Calculated properties

Formula  Space group  Case  lab value  Functional  Result
BiAsSe3  R3m, No. 160  under 3 GPa  -  PET-OMat-S+D3(BJ) (machine-learned potential)  lowest optical phonon at the zone centre (negative if imaginary) 56.98 cm⁻¹
Nb5Ru3  P4/mmm  -  -  MACE-MPA-0 (machine-learned potential)  lowest optical phonon at the zone centre (negative if imaginary) 54.72 cm⁻¹
AlPS2Se2  C2, No. 5  -  -  DFT-PBEsol  lowest optical phonon at the zone centre (negative if imaginary) 58.94 cm⁻¹; mean electronic relative permittivity 6.274; long-wavelength refractive index (mean over directions) 2.505
TiTaW4  Cmmm  -  -  EAM (force field)  lowest optical phonon at the zone centre (negative if imaginary) 111.2 cm⁻¹
antiperovskite Ca3SnO  Pm-3m, No. 221  (111) in-plane biaxial strain of +1.5%  -  CHGNet 0.3.0 (machine-learned potential)  lowest optical phonon at the zone centre (negative if imaginary) -174.0 cm⁻¹
Sn2STeSe2  Cm, No. 8  -  -  r2SCAN+D3(BJ)  lowest optical phonon at the zone centre (negative if imaginary) 48.70 cm⁻¹
NbNi  P4/mmm, No. 123  -  -  PET-OMat-S (machine-learned potential)  lowest optical phonon at the zone centre (negative if imaginary) 177.9 cm⁻¹
2H-SiC  P63mc, No. 186  -  SiC (4H, P63mc): thermal conductivity = 345 W/(m K) (single crystal, along c, 300 K, semi-insulating); SiC (6H, P63mc): thermal conductivity = 4.9 W/(cm K), or 490 W/(m K) (single crystal, in the basal plane, 300 K, n-type, N impurity 1e17 per cm3, longitudinal heat flow); SiC (hexagonal (listed as wurtzite), P63mc): thermal conductivity = 4.9 W/(cm K)  DFT (r2SCAN)  lowest optical phonon at the zone centre (negative if imaginary) 271.4 cm⁻¹; mean lattice thermal conductivity at 300 K 481.4 W/(m K); lattice thermal conductivity across the c axis at 300 K 504.4 W/(m K); lattice thermal conductivity along the c axis at 300 K 435.4 W/(m K); mean lattice thermal conductivity at 300 K with a single isotope of each element 543.4 W/(m K)